LaNiAuAl5 (Imm2, orthorhombic)
functional: DFT-r2SCAN
Fermi-level DOS projected onto La 5d orbitals (per eV per La atom): 0.46
Fermi-level DOS projected onto La 4f orbitals (per eV per La atom): 0.099
Fermi-level DOS projected onto Ni 3d orbitals (per eV per Ni atom): 0.27
Fermi-level DOS projected onto Au 5d orbitals (per eV per Au atom): 0.064
Fermi-level DOS projected onto Al 3p orbitals (per eV per Al atom): 0.21

LaPdGa2Al (I-4m2, tetragonal)
functional: DFT-r2SCAN
Fermi-level DOS projected onto La 5d orbitals (per eV per La atom): 0.76
Fermi-level DOS projected onto La 4f orbitals (per eV per La atom): 0.072
Fermi-level DOS projected onto Pd 4d orbitals (per eV per Pd atom): 0.23
Fermi-level DOS projected onto Ga 4s orbitals (per eV per Ga atom): 0.030
Fermi-level DOS projected onto Ga 4p orbitals (per eV per Ga atom): 0.34
Fermi-level DOS projected onto Al 3p orbitals (per eV per Al atom): 0.21

SrZrPt2Zn2 (P-3m1, trigonal)
functional: DFT-r2SCAN
Fermi-level DOS projected onto Sr 4d orbitals (per eV per Sr atom): 0.55
Fermi-level DOS projected onto Zr 4d orbitals (per eV per Zr atom): 1.19
Fermi-level DOS projected onto Pt 5d orbitals (per eV per Pt atom): 0.23
Fermi-level DOS projected onto Zn 3d orbitals (per eV per Zn atom): 0.010

Rh2HfIn (P4/mmm)
functional: DFT-r2SCAN
Fermi-level DOS projected onto Rh 4d orbitals (per eV per Rh atom): 0.39
Fermi-level DOS projected onto Hf 5d orbitals (per eV per Hf atom): 0.33
Fermi-level DOS projected onto In 5s orbitals (per eV per In atom): 0.069
Fermi-level DOS projected onto In 5p orbitals (per eV per In atom): 0.22

HfTi4Ta (C2/m, monoclinic)
functional: DFT-r2SCAN
Fermi-level DOS projected onto Hf 5d orbitals (per eV per Hf atom): 1.06
Fermi-level DOS projected onto Ti 3d orbitals (per eV per Ti atom): 1.11
Fermi-level DOS projected onto Ta 5d orbitals (per eV per Ta atom): 0.90

Sc3Cu2Ga7 (R-3m, rhombohedral)
functional: DFT-r2SCAN
Fermi-level DOS projected onto Sc 3d orbitals (per eV per Sc atom): 0.75
Fermi-level DOS projected onto Cu 3d orbitals (per eV per Cu atom): 0.055
Fermi-level DOS projected onto Ga 4s orbitals (per eV per Ga atom): 0.021
Fermi-level DOS projected onto Ga 4p orbitals (per eV per Ga atom): 0.14

ZnAu2GeTe4 (I-42m, tetragonal)
functional: r²SCAN+rVV10
Fermi-level DOS projected onto Zn 3d orbitals (per eV per Zn atom): 0.003
Fermi-level DOS projected onto Au 5d orbitals (per eV per Au atom): 0.064
Fermi-level DOS projected onto Ge 4s orbitals (per eV per Ge atom): 0.092
Fermi-level DOS projected onto Ge 4p orbitals (per eV per Ge atom): 0.013
Fermi-level DOS projected onto Te 5s orbitals (per eV per Te atom): 0.005
Fermi-level DOS projected onto Te 5p orbitals (per eV per Te atom): 0.15

YCo2Ga5 (Immm, orthorhombic)
functional: DFT-r2SCAN
Fermi-level DOS projected onto Y 4d orbitals (per eV per Y atom): 0.39
Fermi-level DOS projected onto Co 3d orbitals (per eV per Co atom): 0.98
Fermi-level DOS projected onto Ga 4s orbitals (per eV per Ga atom): 0.027
Fermi-level DOS projected onto Ga 4p orbitals (per eV per Ga atom): 0.23

Ca3Y4Se8 (C2/m)
functional: r²SCAN+rVV10
Fermi-level DOS projected onto Ca 3d orbitals (per eV per Ca atom): 0.18
Fermi-level DOS projected onto Y 4d orbitals (per eV per Y atom): 0.64
Fermi-level DOS projected onto Se 4p orbitals (per eV per Se atom): 0.041

ThCr2Si2-type BaRu2As2
functional: DFT-r2SCAN
Fermi-level DOS projected onto Ba 5d orbitals (per eV per Ba atom): 0.14
Fermi-level DOS projected onto Ru 4d orbitals (per eV per Ru atom): 0.51
Fermi-level DOS projected onto As 4s orbitals (per eV per As atom): 0.024
Fermi-level DOS projected onto As 4p orbitals (per eV per As atom): 0.19

Pd6Cu2Zn (Fmmm, orthorhombic)
functional: DFT-r2SCAN
Fermi-level DOS projected onto Pd 4d orbitals (per eV per Pd atom): 0.64
Fermi-level DOS projected onto Cu 3d orbitals (per eV per Cu atom): 0.29
Fermi-level DOS projected onto Zn 3d orbitals (per eV per Zn atom): 0.006

Zr2GaN (R3m, rhombohedral)
functional: DFT-r2SCAN
Fermi-level DOS projected onto Zr 4d orbitals (per eV per Zr atom): 0.57
Fermi-level DOS projected onto Ga 4s orbitals (per eV per Ga atom): 0.014
Fermi-level DOS projected onto Ga 4p orbitals (per eV per Ga atom): 0.20
Fermi-level DOS projected onto N 2p orbitals (per eV per N atom): 0.044

UPd2Al3 (P6/mmm)
functional: DFT-r2SCAN
Fermi-level DOS projected onto U 6d orbitals (per eV per U atom): 0.34
Fermi-level DOS projected onto U 5f orbitals (per eV per U atom): 0.53
Fermi-level DOS projected onto Pd 4d orbitals (per eV per Pd atom): 0.12
Fermi-level DOS projected onto Al 3p orbitals (per eV per Al atom): 0.20

CoThI (P-3m1, trigonal)
functional: r²SCAN+rVV10
Fermi-level DOS projected onto Co 3d orbitals (per eV per Co atom): 0.16
Fermi-level DOS projected onto Th 6d orbitals (per eV per Th atom): 0.31
Fermi-level DOS projected onto Th 5f orbitals (per eV per Th atom): 0.096
Fermi-level DOS projected onto I 5p orbitals (per eV per I atom): 0.041

BaLaMn2O6 (P4/mmm)
functional: r²SCAN+U
Fermi-level DOS projected onto Ba 5d orbitals (per eV per Ba atom): 0.002
Fermi-level DOS projected onto La 5d orbitals (per eV per La atom): 0.002
Fermi-level DOS projected onto La 4f orbitals (per eV per La atom): 0.001
Fermi-level DOS projected onto Mn 3d orbitals (per eV per Mn atom): 0.25
Fermi-level DOS projected onto O 2p orbitals (per eV per O atom): 0.059

Sc7Sn3N2 (I4/mmm, tetragonal)
functional: DFT-r2SCAN
Fermi-level DOS projected onto Sc 3d orbitals (per eV per Sc atom): 0.79
Fermi-level DOS projected onto Sn 5s orbitals (per eV per Sn atom): 0.004
Fermi-level DOS projected onto Sn 5p orbitals (per eV per Sn atom): 0.10
Fermi-level DOS projected onto N 2p orbitals (per eV per N atom): 0.033